First-principles data

## alpha-quartz SiO₂ (space group P3₂21), C–Ga complex (C_O–Ga_Si), charge 0, spin 1/2, about C1 symmetry, nucleus: O with 2 Si at 1.60 to 1.61 Å, 2.86 Å from the atom with the most spin
r2SCAN on HSE06 geometries results
remark: in a test radical the isotropic part was over 25% off the all-electron value
isotropic hyperfine interaction with the oxygen-17 nucleus: -11.4 MHz
electron–nuclear dipolar coupling constant T for ¹⁷O (A∥ = A_iso + 2T): -2.41 MHz

## m-HfO₂, C–F complex (C_O–F_O), charge 0, spin 1/2, on the O site with 4 Hf at a mean 2.20 Å and the O site with 3 Hf at a mean 2.08 Å, about C1 symmetry, nucleus: O with 4 Hf at 2.13 to 2.27 Å, 2.75 Å from the atom with the most spin
PBEsol on HSE06 geometries results
remark: this charge is never the stable one
isotropic hyperfine interaction with the oxygen-17 nucleus: -11.0 MHz
electron–nuclear dipolar coupling constant T for ¹⁷O (A∥ = A_iso + 2T): -6.88 MHz
Voronoi atomic spin population ρ: 0.046 electrons

## α-Al₂O₃, native Al interstitial, charge +2, spin 1/2, about C3 symmetry, nucleus: O with 4 Al at 1.83 to 2.01 Å, 2.29 Å from the atom with the most spin, mean of 3 alike
DD-PBE0 on HSE06 geometries results
remark: this charge is never the stable one
isotropic hyperfine interaction with the oxygen-17 nucleus: -179 MHz
electron–nuclear dipolar coupling constant T for ¹⁷O (A∥ = A_iso + 2T): -17.2 MHz
¹⁷O nuclear quadrupole coupling e²Qq/h: -1.42 MHz
Voronoi atomic spin population ρ: 0.120 electrons